Calculated properties

Compound & System & Method & d$_{min}$(Cl_ads-Hf_surf) [Å] & d$_{min}$(Mo_ads-O_surf) [Å] & d$_{min}$(O_ads-Hf_surf) [Å] & Largest Δr(Mo–Cl) upon adsorption [Å] & Largest Δr(Mo–O) upon adsorption [Å] \\
\hline
MoO2Cl2 adsorbed on hydroxylated monoclinic HfO2(-111), with 2.3 terminal OH and 2.3 bridging OH per nm² & coverage 0.76 per nm², intact & r2SCAN+rVV10 & 2.63 & 2.06 & 2.17 & 0.280 & 0.073 \\